First-principles data

Fm-3m HoTe(100)/Fm-3m MnO(100) interface by r2SCAN+rVV10 → shortest distance across 2.30 Å, interface dipole 1.12 eV
I4/mmm In(001)/Pnma NdBO3(101) interface by r2SCAN+rVV10 → shortest distance across 2.43 Å, interface dipole 1.31 eV